Calculated properties

SiO2 on Si(001) (model 2), Si atom (bonded to 1 O at 1.69 Å and 3 Si at 2.36 to 2.42 Å; 2.8 Å from the defect's centre; 2.6 Å into the Si from the interface) at a regular Si-Si bond with added Cl (charge -1; 1.1 Å into the Si from the interface) in a stack | PBEsol ΔSCF on HSE06 geometries (remark: atoms' shifts narrowly missed their lab check; one small model of the interface; the passivant doesn't stay bonded at the defect; the frozen core made Si's shifts 12% too large in test molecules) | Si 2p core-level shift (CLS) referenced to the same atom in the defect-free cell -0.33 eV | Si 2p ΔBE, initial-state part (with defect minus without, same atom) -0.36 eV | contribution of final-state screening to the silicon 2p XPS shift compared with the same atom without the defect 0.03 eV
diamond cubic silicon (Fd3̄m), pair made of Al at a substitutional site and C at a substitutional site, charge -1, atom: Si with 3 Si at 2.34 to 2.37 Å and 1 Al at 2.47 Å, 2.5 Å from the defect | PBEsol ΔSCF on r2SCAN geometries (remark: such values missed their lab check; one k-point can split like atoms by about 0.3 eV; the frozen core may make Si's shifts 10 to 20% too large) | Si 2p core-level binding energy shift from the defect-free crystal -0.72 eV
SiO2 on the polar faces of 4H-SiC, Si atom (bonded to 4 O at 1.59 to 1.62 Å; 4.5 Å into the amorphous SiO2 from the interface at the Si face (0001) of 4H-SiC) in a stack | r2SCAN ΔSCF on HSE06 geometries (remark: atoms' shifts narrowly missed their lab check; one small model of the interface; the frozen core made Si's shifts 12% too large in test molecules; includes this model's interface dipole) | Si 2p CLS vs. mean BE inside 4H-SiC 2.36 eV
SiO2 on Si0.75Ge0.25(110) strained to Si, Si atom (bonded to 2 Si at 2.32 to 2.35 Å and 1 Ge at 2.39 Å; 2.4 Å from the defect's centre; 4.6 Å into the Si0.75Ge0.25 from the interface) at a Si vacancy (charge -1; spin moment 1 μB; 4.5 Å into the Si0.75Ge0.25 from the interface) in a stack | r2SCAN ΔSCF on HSE06 geometries (remark: atoms' shifts narrowly missed their lab check; one small model of the interface; the mean of any spin-split line; includes a move of the unpaired electrons, which photoemission may not show; the frozen core made Si's shifts 12% too large in test molecules) | Si 2p core-level shift (CLS) referenced to the same atom in the defect-free cell -0.90 eV